DFT results

At the DFT (r2SCAN) level, the point defect Cd_{Ag} (site 3 of 4) in triclinic Pd3Ag7 (space group No. 2) (1 of 21 replaced) shows a lattice constant a of 4.079 Å, a lattice constant b of 5.708 Å, a lattice constant c of 7.578 Å, a mean distance from the doped site to its 12 nearest neighbours of 2.865 Å and a change in volume per atom of 0.449 %.

At the DFT (r2SCAN) level, rhombohedral Ba2IrGa (space group No. 160) shows a lattice constant a of 4.419 Å, a lattice constant c of 26.66 Å, a density of 5.927 g/cm³, a mean distance to the nearest neighbour of 2.943 Å and a mean distance from Ga to its 3 nearest neighbours of 2.552 Å.